First-principles data

Compound  System  Theory  Average vanadium–fluorine bond length [angstrom]  V–O(H) bond length (avg.) [angstrom]  Number of H-bonds donated by the solute to the outer waters  Number of hydrogen bonds donated to the solute by outer-shell water molecules
aqueous [VF5(OH)]²⁻  octahedral, doublet  B3LYP-D4/C-PCM with 12 explicit outer waters  1.888  1.825  1  7